Calculated properties

| Compound | Space group | Method | Result |
|---|---|---|---|
| MnCr₂Se₄ | Fd-3m, cubic | r2SCAN meta-GGA | mean atomic spin moment of manganese including its induced spin density 5 Bohr magnetons; mean atomic spin moment of chromium including its induced spin density 3 Bohr magnetons |
| Nb₂Mn₄Ga₃C₃ | C2/c, monoclinic | r2SCAN meta-GGA | nearest-neighbour bond length d(Mn–C) 2.03 angstrom; nearest-neighbour bond length d(Nb–C) 2.15 angstrom; nearest-neighbour bond length d(Mn–Ga) 2.62 angstrom |
| MoIrSi | Pnma, orthorhombic | r2SCAN meta-GGA | formation enthalpy -0.57 eV/atom |
| Ca₂Cu₃ZnGe₄ | P-4m2, tetragonal | r2SCAN meta-GGA | stiffness coefficient c11 130 GPa; stiffness coefficient c12 44.3 GPa; stiffness coefficient c13 67.8 GPa; stiffness coefficient c33 138 GPa; stiffness coefficient c44 35.9 GPa; stiffness coefficient c66 38.5 GPa |
| ZrIr2Zn | P4/mmm | r2SCAN meta-GGA | shear modulus μ 83.6 GPa; tensile modulus 222 GPa; Poisson's ratio 0.33; ρ 14.5 g/cc; incompressibility K 219 GPa; AU 0.63 |
| CdI2-type hafnium(IV) selenide | - | r2SCAN+rVV10 | electron effective mass in the ab plane 0.38 m0; c-axis electron effective mass 1.8 m0 |
| LaRu2GeAs | I4mm | r2SCAN meta-GGA | mean Bader atomic volume of lanthanum 21.2 Å³; mean Bader atomic volume of ruthenium 18.4 Å³; mean Bader atomic volume of germanium 17.1 Å³; mean Bader atomic volume of arsenic 18.7 Å³ |
| alpha-Ce(SO₄)₂·4H₂O | - | r2SCAN+rVV10 | nearest-neighbour bond length d(H–O) 0.98 angstrom; nearest-neighbour bond length d(S–O) 1.47 angstrom; nearest-neighbour bond length d(Ce–O) 2.32 angstrom |
| Ta₄Ga₂CN | P-3m1, trigonal | r2SCAN meta-GGA | reflectivity at 450 nm 49 %; reflectivity at 550 nm 53 %; reflectivity at 633 nm 54 %; reflectivity at 650 nm 54 % |
| Zr₆MnGe₂ | P-62m, hexagonal | r2SCAN meta-GGA | partial DOS of Zr 4d states at EF per eV and Zr atom 1.01; partial DOS of Mn 3d states at EF per eV and Mn atom 0.48; partial DOS of Ge 4s states at EF per eV and Ge atom 0.008; partial DOS of Ge 4p states at EF per eV and Ge atom 0.14 |
| V4Cr3Rh | P4/mmm | r2SCAN meta-GGA | L* value 80; redness (a*) 1; b* -4; CIELAB chroma C* 4 |
| MgGa₂SiAs₄ | I-42m, tetragonal | r2SCAN meta-GGA | nearest-neighbour bond length d(Si–As) 2.36 angstrom; nearest-neighbour bond length d(Ga–As) 2.47 angstrom; nearest-neighbour bond length d(Mg–As) 2.58 angstrom |
| Sc₄Pt₂Zn₅ | P2/m, monoclinic | r2SCAN meta-GGA | absorptive part of the interband relative permittivity at 0.5 eV 127; absorptive part of the interband relative permittivity at 0.75 eV 64; absorptive part of the interband relative permittivity at 1 eV 37; absorptive part of the interband relative permittivity at 1.25 eV 28; absorptive part of the interband relative permittivity at 1.5 eV 21; absorptive part of the interband relative permittivity at 2 eV 12 |
| Ac(SO4)F | C2/m | r2SCAN meta-GGA | conduction-band effective mass 0.52 m0 |
| Ba6As2IBr3 | C2/m | r2SCAN+rVV10 | partial DOS of Ba 5d states at EF per eV and Ba atom 0.64; partial DOS of As 4s states at EF per eV and As atom 0.001; partial DOS of As 4p states at EF per eV and As atom 0.052; partial DOS of I 5p states at EF per eV and I atom 0.028; partial DOS of Br 4p states at EF per eV and Br atom 0.024 |
| BaCaAuTe₃ | Cmcm, orthorhombic | r2SCAN+rVV10 | formation enthalpy -1.28 eV/atom |